Simulation summary

According to LDA, a 2D Ga2Se3 monolayer of the α-In2Se3 structure type (at +1% biaxial strain, in a form that is polar, but stacked as AbBaC, on the polar form's lattice) (remark: not checked against measurements) has an energy relative to the polar phase of 10.51 meV per 5-atom cell.
According to r²SCAN, an α-In2Se3-type monolayer of In2Se3 (at -2% biaxial strain, in a form with sixfold metals and the middle anion moved towards a lower metal, on the polar form's lattice) (remark: not checked against measurements) has an energy relative to the polar phase of 5.91 meV per 5-atom cell.